Computed values

When AsBaHHg (P4/nmm) (-1.5% biaxial strain in the (001) plane, other dimensions held) is calculated with MGGAC, the average DOS within approximately ±0.2 eV of the Fermi level is 0.043 states/eV per atom. We ran rVV10 on HfTi2Te6 (P-31m) and found that its average DOS within approximately ±0.2 eV of the Fermi level is 0.503 states/eV per atom, its shear modulus (VRH average) is 19.18 GPa, its modulus of elasticity (Hill average) is 48.10 GPa, its second-order elastic constant C11 is 73.59 GPa, its second-order elastic constant C12 is 20.13 GPa and its second-order elastic constant C13 is 17.15 GPa. When BInSb2 (P-4m2) (-0.8% uniaxial strain along [001]) is calculated with TM, the average DOS within approximately ±0.2 eV of the Fermi level is 0.121 states/eV per atom, the E_strained − E_unstrained is 0.376 meV atom⁻¹ and the uniaxial tensile stress (negative in compression) is -0.593 GPa. We ran WC on Ru2Rh (R32) and found that its average DOS within approximately ±0.2 eV of the Fermi level is 0.864 states/eV per atom. When Pd2Au2Zn intermetallic (I4/mmm) is calculated with r2SCAN+SOC, the average DOS within approximately ±0.2 eV of the Fermi level is 0.255 states/eV per atom. When INSn (P4/nmm) is calculated with LDA+U, the average DOS within approximately ±0.2 eV of the Fermi level is 0.605 states/eV per atom. We ran r2SCAN on ordered CoNiGe0.5Si0.5 (P4mm) and found that its average DOS within approximately ±0.2 eV of the Fermi level is 0.650 states/eV per atom, its spin polarization ratio near the Fermi energy is -76.04 % and its maximum spin magnetic moment on a single atom is 1.159 Bohr magnetons. When Ta2ZrMoP4 (Pmm2) (on the lattice of Ta2NbMoP4) is calculated with rMS-RPBEl, the average DOS within approximately ±0.2 eV of the Fermi level is 0.247 states/eV per atom. We ran r2SCAN on YAuGa intermetallic (P6_3/mmc) and found that its average DOS within approximately ±0.2 eV of the Fermi level is 0.416 states/eV per atom. When the aluminum tungsten oxide AlWO4 (Cmmm) is calculated with LDA, the average DOS within approximately ±0.2 eV of the Fermi level is 0.217 states/eV per atom. We ran r2SCAN on PdCuGa2 intermetallic (P4/mmm) and found that its average DOS within approximately ±0.2 eV of the Fermi level is 0.206 states/eV per atom and its mean carrier speed at the Fermi energy is 11.75 10⁵ m/s. When ScZr2Zn intermetallic (I-4m2) is calculated with PBEsol, the average DOS within approximately ±0.2 eV of the Fermi level is 1.112 states/eV per atom, the mean carrier speed at the Fermi energy is 2.594 10⁵ m/s, the ħω_p (directional average) is 3.367 eV, the ωp (basal plane) is 3.403 eV, the intraband plasma energy for polarisation parallel to the c axis is 3.295 eV and the mean ρ0 × λ over crystal directions is 12.87 10⁻¹⁶ Ω m².